tetragonal Ga4CuCo5(110) slab in P4/mmm, film thickness 8.0 Å; HSE12s; theoretical energy band gap: 0.00 eV
cubic Nb9Ta7 in Pm-3m, neutral niobium vacancy (next to 8 Nb), simulation box of 32 atoms; DFT-PBEsol; D(E) averaged from about 0.4 eV below to about 0.4 eV above E_F: 1.224 states/eV per atom
orthorhombic ZnMg2O3 in Cmmm; r²SCAN-L (remark: doubtful: it includes the strain energy of another functional's geometry); ΔH_f: -2.43 eV atom⁻¹
monoclinic AlZn2Ba2(010) slab in C2/m, film thickness 9.9 Å; DFT-HSE06; theoretical energy band gap: 0.00 eV